First-principles data

wurtzite aluminum nitride in P63mc, Ga–Si complex (GaAl–SiAl), net charge -1 e; r²SCAN (remark: such values missed their lab check); initial-state N 1s binding-energy shift from the perfect crystal (one atom 1.1 Å from the defect's centre): -0.74 eV; initial-state N 1s binding-energy shift from the perfect crystal (one atom 2.1 Å from the defect's centre): 0.44 eV; initial-state N 1s binding-energy shift from the perfect crystal (mean over 2 atoms 2.6 Å from the defect's centre): -0.54 eV; initial-state N 1s binding-energy shift from the perfect crystal (mean over 2 atoms 2.9 Å from the defect's centre): 0.32 eV; initial-state N 1s binding-energy shift from the perfect crystal (one atom 4.1 Å from the defect's centre): -1.88 eV; initial-state N 1s binding-energy shift from the perfect crystal (one atom 4.5 Å from the defect's centre): -0.22 eV